Computed values

According to r²SCAN ΔSCF on r²SCAN+rVV10 geometries, a surface Ir atom (bonded to 9 Ir, and to F of the adsorbate; 1.2 Å below the adsorbate-free surface's top heavy atom; one of 3 alike) beside reacted ClF3 (split into Cl (on Ir) and 3 × F (on Ir)) on Ir(111) with one fcc-bound O atom per four top-layer Ir atoms (2×2 periodicity) (coverage = 0.98/nm2) (remark: its lab check passed, but had no case like this; other products may be lower) has an Ir 4f7/2 binding energy (referenced to the Fermi level, calibrated to one measured line) of 60.80 eV, an Ir 4f7/2 binding energy shift relative to the substrate peak of -0.01 eV, an Ir 4f7/2 XPS shift due to initial-state effects, measured from the substrate's own peak of -0.04 eV and an Ir 4f7/2 XPS shift due to final-state effects, measured from the substrate's own peak of 0.03 eV.